Cl-passivated Ge(111), reaction SiH2(g) + Cl* → SiH2Cl* (insertion in a surface bond) at a surface Ge atom, 1.25 nm² surface cell; RPBE//r²SCAN+rVV10 (remark: not checked against measurements; a structure isn't fully relaxed); adsorption energy before reaction (negative if bound) -0.03 eV
clean Si(001)-2×1, with one Ga atom in the nearest like top site that isn't bonded to the site, reaction PH3(g) → PH2* + H* (dissociative adsorption) at the two atoms of one dimer (bare Si and bare Si), 2.36 nm² cell; RPBE//r²SCAN+rVV10 (remark: not checked against measurements; the adsorbed state is at another site); adsorption energy before reaction (negative if bound) -0.71 eV